Within HSE12, Ta₉Nb₂(110) surface in C2/m, #12 (8.9 Å film) is found to have a mean density of states in a window of roughly ±0.2 eV centred on EF of 0.773 states/eV per atom.
Ta₃Mo₂Fe(110) surface in P4/mmm, #123 (8.9 Å film) was studied in r2SCAN, where its net magnetic moment μ equals 0.2 Bohr magnetons per atom.
BeHg₃Te₄(100) surface in I4̄2m, #121 (6.3 Å film) was studied in TASK, where its EA equals 3.9 eV.
diiron phosphide(100) surface in Pnma, #62 (11.0 Å film) was studied in r2SCAN, where its mean density of states in a window of roughly ±0.2 eV centred on EF equals 0.656 states/eV per atom, its spin polarisation in the vicinity of the Fermi level equals -46.02 % and its maximum site-projected spin moment equals 2.747 Bohr magnetons.